Simulation summary

[TASK] interstitial C near SiO2 on the (0001) and (000-1) faces of 4H-SiC, 2.4 Å into the 4H-SiC from interface 2, the C face, (000-1), of 4H-SiC against SiO2, bonded to 2 C at charge +2, bonded to 2 C + 2 Si at charge -2 (remark: one site in one model; the same calculation in HSE06 missed its lab check): trap energy ET − EV for the +2/+1 transition, with EV of 4H-SiC = 0.95 eV, trap energy ET − EV for the +1/0 transition, with EV of 4H-SiC = 1.17 eV, trap energy ET − EV for the 0/-1 transition, with EV of 4H-SiC = 2.49 eV
[r2SCAN with semicore states] amorphous In-Ga-Zn oxide (In:Ga:Zn = 2:2:1), O atom (bonded to 1 In, 1 Ga and 1 Zn at 1.81 to 2.11 Å), defect-free, quenched sample 1 (remark: such values missed their lab check; a learned potential made the glass): C_Q (e²qQ/h) of ¹⁷O = 6.14 MHz